Calculated properties

KSi₂(NH)(NH₂)N₂(001) surface (space group P2₁, #4) | r2SCAN+rVV10 | surface energy σ: 0.30 J/m^2
barium uranium oxide BaUO₄ (space group R-3m, #166) | hybrid DFT (HSE06) | calculated bandgap: 3.37 eV
Cl/CN-modified Si(111) (θ_Cl = 2/3, θ_CN = 1/3) | VASP (PBE) | ΔE_graft: -0.388 eV per site | depth of the valence band maximum below the vacuum level: 6.88 eV | electron affinity: 6.31 eV
chalcopyrite CuGaSe₂ (space group I-42d, #122) | HSE06+D3 | calculated bandgap: 1.55 eV [measured: band gap = 1.68 eV (bulk)]
ThRe2B2 (space group Fddd), (111) surface | RPBE (remark: on (111), with the saddle 0.29 eV below the gas) | activation barrier E_a for dissociating gaseous N₂ on the surface, calculated with the RPBE functional: 0.00 eV
B(CF₃)Cl₂ (T = 100 °C) | PySCF (B3LYP, small basis) | transition-state energy on oxide: 0.21 eV | ΔE_r on the oxide surface: -0.55 eV | log₁₀ S (selectivity for oxide): -3.54
NdNi2Ge2 (space group I4/mmm), (100) surface | DFT (r2SCAN) | adsorption energy of intact CH₄ (r²SCAN): -0.24 eV
InOCl (space group P4/nmm), (001) surface | HSE06, with the vacuum from r2SCAN | HSE06-calculated ionization energy (IE): 9.10 eV | EA (HSE06): 6.15 eV
NaSi(CN2)N (space group Pca21) | DFT (r2SCAN) | mean atomic volume: 12.7 Å³ per atom
silicon–germanium with 10% germanium content, grown at 900 °C and doped with boron to 10^18.5 atoms/cm³ | HSE (25% exact exchange in Si, 33% in Ge) | acceptor ionisation energy: 0.0262 eV
Cu: the Cu(111) surface with 3 O added, structure c70007 | Our DFT code (PBEsol) | ΔE vs. initial structure: -0.38 eV
Sr₂As₂O₇ (space group C2/m, #12) | DFT (r2SCAN) | mean atomic volume: 16.2 Å³ per atom